Simulation summary

Compound & Functional & Remark & 0 K thermochemical threshold energy [eV] \\
\hline
the gas-phase dissociative ionization e⁻ + GeH(NMe2)2 → GeH(NMe2) + NMe2⁺ (rearranged) + 2 e⁻ & B2GP-PLYP-D3(BJ)//ωB97X-D3(BJ) & not checked against measurements & 7.03 \\